{"formula": "low-density a-InGaZnO4 (ρ = 5.24 g/cm³)", "case": "O atom (bonded to 3 In; 3.16 Å from the defect) at interstitial H (charge -1; as H on metal; nearest metals Zn at 1.6 Å, Zn at 2.6 Å, Ga at 2.7 Å, Zn at 3.1 Å and In at 3.1 Å)", "xc": "HSE06 on r2SCAN geometries", "remark": "such values missed their lab check; a learned potential made the glass; usually not the lowest form at this charge", "NQCC C_Q for ¹⁷O [MHz]": 5.14}